DFT results

When a neutral P-on-As antisite in In₄P₂AsSb (Pm, no. 6) (32-atom supercell, elemental reference states) is calculated with TPSS (remark: doubtful: it includes the strain energy of another functional's geometry), the defect formation energy is 0.0 eV.
When a neutral S monovacancy (next to 6 Mg) in magnesium zinc sulfide (Mg₄ZnS₅) (C2/m, no. 12) (30-atom supercell, elemental reference states) is calculated with PET-OMat-S (machine-learned potential), the defect formation energy is 4.3 eV.
When a neutral Sc monovacancy (site 2 of 3) in scandium aluminum nitride (Sc₅Al₃N₈) (C2/m, no. 12) (32-atom supercell, elemental reference states) is calculated with DFT (PBEsol) (remark: doubtful), the defect formation energy is 8.8 eV.
We ran r2SCAN meta-GGA on a neutral As-on-Ga antisite (site 1 of 2) in Ga₂Al₄PAs₅ (P3m1, no. 156) (36-atom supercell, elemental reference states) (remark: doubtful: it includes the strain energy of another functional's geometry) and found that its defect formation energy is 2.4 eV.
We ran DFT (PBEsol) on a neutral Ge monovacancy in lanthanum copper germanide (LaCu₂Ge₂) (I4/mmm, no. 139) (25-atom supercell, elemental reference states) and found that its defect formation energy is 2.3 eV.
When a neutral Al monovacancy (next to 4 Cu and 4 Ru) in Ru₂IrCuAl₄ intermetallic (Pmmm, no. 47) (32-atom supercell, elemental reference states) is calculated with DFT (PBE), the defect formation energy is 2.3 eV.
We ran PET-OMat-S (machine-learned potential) on a neutral S vacancy (site 1 of 2) in KS (P-62m) (36-atom cell, S-rich) and found that its defect formation energy is 0.9 eV.
When a neutral Zr monovacancy (site 1 of 2) in hafnium zirconium titanium nitride (HfZr₂TiN₄) (R3m, no. 160) (32-atom supercell, elemental reference states) is calculated with PET-OMat-S (machine-learned potential), the defect formation energy is 2.5 eV.
When neutral Cu at an interstitial site in Si₂CGe (P3m1, no. 156) (32-atom supercell, elemental reference states) is calculated with DFT (PBEsol), the defect formation energy is 1.7 eV.
When a neutral B monovacancy in AlB2-type zirconium diboride (P6/mmm, no. 191) (supercell size: 24 atoms, chemical potential limit: B-rich) is calculated with r2SCAN meta-GGA, the defect formation energy is 3.9 eV.
When a neutral Se monovacancy (next to 3 Cd and 1 Zn) in ZnCd₂Se₂Te (P3m1, no. 156) (24-atom supercell, elemental reference states) is calculated with DFT (PBE) (remark: doubtful), the defect formation energy is 2.8 eV.
We ran DFT-LDA on a neutral Si vacancy (site 3 of 4) in Si4GeSn3 (R3m) (32-atom cell, from the pure elements) (remark: doubtful: it includes the strain energy of another functional's geometry) and found that its defect formation energy is 1.6 eV.